Computed values

PBEsol (partly with r²SCAN force constants) + T-matrix run on wurtzite InN (space group P63mc), vacancy on In's site, charge -3 (remark: not checked against measurements; the defect's scattering is probably a little low; a charged defect's resonance can depend on the cell's size; the host's gap nearly or wholly closes in this functional; a lower structure may have been missed; this charge state may not be the stable one) finished: lowest resonant phonon-scattering frequency (sharp or broad, from the scattering phase shifts) = 2.4 THz
RPBE//rev-vdW-DF2 run on surface reaction Al(CH₃)₃I(ads) + MoO₂I(ads) → Al(CH₃)₂I(ads) + MoO₂(CH₃)I(ads) on Mo(111) (remark: this method puts whole depositions too far uphill; a pose with a barely broken bond is lower) finished: reaction energy (each species adsorbed separately) = -1.06 eV
transition-state theory with Eckart tunneling on ωB97M-V//ωB97X-D3(BJ) run on gas-phase protolysis Ti(CH3)2Cp2 + HI → Ti(CH3)2CpI + CpH (remark: this method missed its lab check on rates) finished: log10 of the rate constant in cm³ molecule⁻¹ s⁻¹ (100 °C, high-pressure limit) = -29.7, log10 of the rate constant in cm³ molecule⁻¹ s⁻¹ (200 °C, high-pressure limit) = -26.2, log10 of the rate constant in cm³ molecule⁻¹ s⁻¹ (300 °C, high-pressure limit) = -24.0, log10 of the rate constant in cm³ molecule⁻¹ s⁻¹ (400 °C, high-pressure limit) = -22.4
PBEsol at r²SCAN's lattice run on α-gallium mononitride, Ga-site Fe neighboring N-site S, charge 0, Cs symmetry, local vibrational mode: the 2nd highest of 3, in a phonon gap (remark: its lab check passed, but had no case like this) finished: harmonic wavenumber = 390 cm-1
r²SCAN+rVV10//rev-vdW-DF2 run on SiCl₂I(a) → SiClI(a) + Cl(a) on CoSi₂(110)-Co/Si (remark: not checked against measurements) finished: reaction energy (each species adsorbed separately) = 0.05 eV
HSE06 hybrid DFT run on hexagonal La2O3 (space group P-3m1), Ge on La's site next to Y on La's site, charge 0, spin 1/2, about Cs symmetry, nucleus: La with 7 O at 2.34 to 2.70 Å, 3.45 Å from the atom with the most spin, mean of 2 alike (remark: this charge is never the stable one; the isotropic part lacks core polarization) finished: principal ¹³⁹La hyperfine value (smallest in size) = 15.4 MHz, principal ¹³⁹La hyperfine value (middle in size) = 15.8 MHz, principal ¹³⁹La hyperfine value (largest in size) = 17.8 MHz
RPBE on rescaled r²SCAN geometries run on orthorhombic Mo₂C (molybdenum hemicarbide) (space group Pbcn), interstitial S diffusion, at rest S takes a site of C and pushes that atom out (remark: not checked against measurements; the lowest interstitial has a host atom off its site, which may take a high barrier to reach; in the undisturbed crystal it would dissolve less, bind to vacancies more strongly and perhaps move faster; reaching this path from the most stable site may cost more) finished: migration barrier for diffusion along [001] (without zero-point energy) = 1.22 eV, migration barrier for diffusion along [001] (with zero-point energy from r2SCAN) = 1.20 eV
collision-limit rate theory on ωB97M-V//ωB97X-D3(BJ) run on formation of Al(CH₃CH)(C₂H₅)₂ and HBr from Al(C₂H₅)₃ and a free Br atom via gas-phase abstraction (remark: no saddle was found, and the real rate may be far lower; the pair may be trapped as a complex) finished: log10 of an upper bound on the reaction probability per collision (100 °C, high-pressure limit) = -2.1, log10 of an upper bound on the reaction probability per collision (200 °C, high-pressure limit) = -1.3, log10 of an upper bound on the reaction probability per collision (300 °C, high-pressure limit) = -0.8, log10 of an upper bound on the reaction probability per collision (400 °C, high-pressure limit) = -0.5
DLPNO-CCSD(T)/CBS//B3LYP-D4 plus ωB97M-V/SMD solvation with no outer waters run on substitution step from [Ge(OH)₅]⁻ to [Ge(C₆H₅O)(OH)₄]⁻ in water (C₆H₆O consumed, H₂O released), ligand, in any protonation state: phenolate (remark: not checked against measurements, and ωB97M-V/SMD's mean absolute error on binding constants is 9.3 log units) finished: log10 of the equilibrium constant at 25 °C = 0.2
LAK ΔSCF on r²SCAN geometries run on a-InGaZnO₄ at a low density of 4.75 g/cm³, hydroxyl's O at interstitial H (charge +1) (remark: a learned potential made the glass; some sites aren't minima in HSE06; some sites include a lasting rearrangement of the glass) finished: scatter (1σ) of the core-level O 1s binding-energy shift (over 33 sites) = 0.32 eV
RPBE//rev-vdW-DF2 run on conversion of adsorbed CH₂C and adsorbed oxygen into adsorbed CHC and adsorbed OH on Ir(100) (remark: a stray imaginary mode, so a lower structure may lie near) finished: activation barrier from the separately adsorbed reactants = 1.12 eV
ωB97M-V//r²SCAN+rVV10 run on otherwise H-covered diamond(001)-2×1, reaction SiH3* → SiH2* + H* (decomposition of an adsorbed fragment; the group's H moves to a surface C atom that is bonded to its site) at the two atoms of one dimer (C-SiH3 and bare C), 1.01 nm² cell (remark: r2SCAN+rVV10 missed its lab check on barriers) finished: activation barrier = 1.08 eV, reverse barrier = 1.65 eV